IrAl (Pm-3m), Ru on Al's site | LAK + defect scattering theory (remark: not checked against measurements; may not be converged with the cell's size; spin-orbit coupling would change it) | specific residual resistivity (dilute limit) 31.3 μΩ cm per at.%
amorphous In-Ga oxide (In:Ga = 1:1), In atom (neighbours O at 2.02, 2.05, 2.17, 2.28 and 2.49 Å; nearest metal Ga at 3.18 Å; 1.97 Å from the defect) at an O vacancy (charge +1; the missing O was bonded to 3 In; nearest metals In at 2.0 Å, In at 2.1 Å, In at 2.5 Å, Ga at 3.4 Å and In at 3.4 Å) | r²SCAN (remark: a learned potential made the glass; this form is never the stable one in HSE06) | spin-up minus spin-down s-electron count in the atomic PAW sphere 0.018 electrons | p component of the local spin magnetization in the PAW sphere 0.023 electrons | d contribution to the atomic spin moment inside the PAW sphere 0.013 electrons
HF2⁻-mediated Si–O bond scission in aqueous Si(OH)3-OGa(OH)2(H2O) (a molecular model of gallium silicate), explicit solvation by 3 further H2O, 1 mol dm⁻³ etchant, by an associative mechanism | LC-ωPBE-D3(BJ)/SMD//B3LYP-D4 (remark: this method missed its lab check; in ωB97M-V/SMD it lies below a neighboring minimum, so is no barrier from that side; includes the metal's uptake of water; the metal may hold too few waters; forms with a further bridge, which can be much lower, were left out) | ΔG‡(TS1) vs. separated reactants (Si–F formation, 25 °C) 30.6 kJ mol⁻¹
the reaction IrO(cod)* → Ir(cod)* + O* on Ir(211), cod: 1,5-cyclooctadiene | harmonic transition-state theory on r2SCAN+rVV10//rev-vdW-DF2 (remark: the same calculation in rev-vdW-DF2 missed its lab check on barriers) | log10 of the forward rate constant in s⁻¹ at 200 °C 8.3 | log10 of the forward rate constant in s⁻¹ at 300 °C 9.2 | log10 of the forward rate constant in s⁻¹ at 400 °C 9.9 | log₁₀(k_−1/s⁻¹), reverse step, per site with θ = 1 for each reacting adsorbate, T = 300 °C 2.8
Cd-doped antipolar orthorhombic Pbca ZrO2 with 9.38% Cd on the cation sites and 4.69% charge-compensating O vacancies on the O sites, cell and ions relaxed to zero stress, single Zr29Cd3O61 SQS cell | PBEsol (remark: not checked against measurements; the polar phase is strongly distorted) | energy relative to the polar orthorhombic Pca2_1 phase -24.7 meV per formula unit
SiH3Cl adsorbed on the Si-terminated (112) surface of tetragonal MoSi2 precovered with Si at 16.9 nm⁻², surface cell area 1.24 nm² | rev-vdW-DF2 (remark: the surface itself rearranges; the layer rearranges into a lower form than its reference; the layer has a lower arrangement that the search missed) | net QTAIM charge on the adsorbate -0.04 e | ΔWF on adsorption -0.13 eV | highest unscaled harmonic adsorbate frequency ω_max 2194 cm^-1
reaction AlCpI* → AlI* + (Cp)* on Al-terminated Al3Ta(110) | harmonic transition-state theory on optB88-vdW//rev-vdW-DF2 (remark: the same calculation in rev-vdW-DF2 missed its lab check on barriers; the surface itself rearranges) | log₁₀(k_−1/s⁻¹), reverse step, per site with θ = 1 for each reacting adsorbate, T = 300 °C 10.1
first transition state in the aqueous cleavage of the Si-O bond of Si(OH)3-OGe(OH)3 (a cluster model of SiGe's oxide) by F⁻, 3 further explicit waters, etchant at 1 mol/L, associative path; at this point: Si-F forms | ωB97M-V/SMD//B3LYP-D4 | WBI of the Si–O bond to the leaving group 0.70 | net atomic charge of the silicon centre from intrinsic atomic orbitals 1.90 e | IAO charge on the leaving O -0.98 e | WBI of the forming Si–F bond 0.24
amorphous Ta2O5 with 4.7 OH/nm², functionalized by O-H* + MoF6 → O-MoF5* + HF, reaction MoF5* + H2 → MoHF4* + HF, surface cell area 1.27 nm², p = 10 Pa | transition-state theory on rev-vdW-DF2//r2SCAN+rVV10 (remark: not checked against measurements; a lower path may exist; one patch of a glass that a learned potential made; the precursor's own reaction is doubtful; the slab has a lower form) | log10 of the net rate per site in s⁻¹ at 150 °C, ignoring competing reactions -14.8 | log10 of the net rate per site in s⁻¹ at 250 °C, ignoring competing reactions -11.6 | log10 of the net rate per site in s⁻¹ at 350 °C, ignoring competing reactions -9.4 | log10 of the net rate per site in s⁻¹ at 450 °C, ignoring competing reactions -7.8
CH2CNCH2 on Al-terminated θ-CuAl2(001) | rev-vdW-DF2 (remark: this method missed its lab check; the surface itself rearranges) | E_f [CH4(g)/NH3(g)/H2(g) reference] 2.76 eV
cleavage of the Si–Ge bond by aqueous OH⁻ in the SiH2(GeH3)-GeH3 cluster model of SiGe, explicit solvation by 3 further H2O, 1 mol dm⁻³ etchant, by an associative mechanism | ωB97M-V/C-PCM//B3LYP-D4 (remark: this method missed its lab check; ωB97M-V's barriers for Ge and SiGe are far above those from measured etch rates) | Gibbs free energy barrier at 25 °C (largest rise from the reactants or any preceding minimum) 44.1 kJ mol⁻¹ | log10(k_Eyring/s⁻¹) per bond at 25 °C with 1 mol/L etchant 5.1
the reaction Ta(CH3)3Cl2(g) + Si2Cl6(g) + 11/2 H2(g) → TaSi2(s) + 3 CH4(g) + 8 HCl(g) | CCSD(T) with measured sublimation enthalpies and rev-vdW-DF2's formation energy of the solid | ΔH(298 K) of reaction 1.64 eV
C2 adsorbed on the Al/Rh termination of RhAl(110) | rev-vdW-DF2 | net QTAIM charge on the adsorbate -1.48 e | adsorption-induced work function change at a coverage of one adsorbate per 1.01 nm² 0.12 eV | highest unscaled harmonic adsorbate frequency ω_max 1590 cm^-1
Sb6/Ta(110), most stable structure located, not reacted with the substrate | RPBE (remark: the same calculation in r2SCAN+rVV10 missed its lab check) | energy gain per atom on clustering of isolated adatoms (positive if clustering is favorable) -0.06 eV | binding energy of one atom to the rest of the adsorbed cluster, relative to an isolated adatom (positive if bound) -0.26 eV | average binding energy per atom of the supported cluster, free-atom reference (positive = bound) 3.94 eV | ΔE of fission into supported clusters of size 4 and 2 -0.19 eV | ΔE of fission into supported clusters of size 3 and 3 -0.21 eV
monoclinic HfO2 (P21/c), interstitial C, charge -1, spin 1/2, about C1 symmetry, nucleus: Hf with 7 O at 2.11 to 2.31 Å and 1 C at 2.17 Å, 2.17 Å from the atom with the most spin | HSE06 (remark: this charge is never the stable one; the isotropic part lacks core polarization) | isotropic hyperfine coupling constant of ¹⁷⁷Hf 6.16 MHz | ¹⁷⁷Hf anisotropic hyperfine parameter b (A∥ = a + 2b) 2.47 MHz
surface reaction CH3NH_ads → CH3N_ads + H_ads on TiN(100), N/Ti termination | harmonic transition-state theory on rev-vdW-DF2 (remark: this method missed its lab check on barriers) | log10 of the forward rate constant in s⁻¹ at 200 °C -1.4 | log10 of the forward rate constant in s⁻¹ at 300 °C 1.1 | log10 of the forward rate constant in s⁻¹ at 400 °C 2.9 | log₁₀(k_−1/s⁻¹), reverse step, per site with θ = 1 for each reacting adsorbate, T = 300 °C 8.5